Computed values

* Y₈CoIr₃Pd₂ in Pm, no. 6: PET-OMat-S (machine-learned potential) bulk modulus 87 GPa
* Sc₂SnN (112̄0) in P6₃/mmc, no. 194, 4.9 Å film: DFT-PBEsol surface energy 1.65 J/m2
* MnGaGe in P4/nmm, no. 129, Hf substitutional on Mn, 1 in 8: MACE-MPA-0 (machine-learned potential) substitution energy 0.06 eV
* MoPt2Si3 in Pmc21, W substituting for Mo, 1 in 4: vdW-DF3-opt1 density of states within about 0.4 eV of the Fermi level 0.211 states/eV per atom
* KNaCdSnS₄ (100) in I4̄, no. 82, 7.0 Å film: DFT-PBEsol electron affinity 3.97 eV
* Sc₂Pt₂Se₇ in Fd3̄m, no. 227: DFT (r2SCAN) volume 22.3 Å³/atom
* AuAg (001) in Pmma, no. 51, 20.0 Å film: SevenNet-l3i5 (machine-learned potential) surface energy 0.65 J/m2
* chalcopyrite silver aluminum telluride: B1WC calculated widest gap near the Fermi level 1.989 eV, calculated gap between filled and empty levels 1.989 eV; vs expt.: band gap = 2.27 eV (chalcopyrite, direct)